* ZrP$_{2}$O$_{6}$H$_{2}$ (P$\bar{3}$m1), +1.6% biaxial (0001) strain at constant perpendicular cell length: r2SCAN+D3(BJ) computed band gap 4.65 eV